Calculated properties

* OH-terminated α-cristobalite SiO2(101) with 4.9 single Si-OH groups per nm², band of the Si-O stretch of O bonded to Si and Y (the higher in wavenumber of 2 such; one mode per cell) at the reacting site after the step Y-O-H* + HfCl4 → Y-O-HfCl3* + HCl (earlier: YCp3 binds at O-H and loses Cp as CpH, then H2O replaces the grafted group's Cp with OH, releasing CpH (twice)), 1.6 nm² surface cell: r²SCAN+rVV10 (remark: not checked against measurements; one OH had gained or lost an atom beforehand, which the equation doesn't show; the product may have lower forms) infrared intensity (per cell, field normal to the surface) 360 km/mol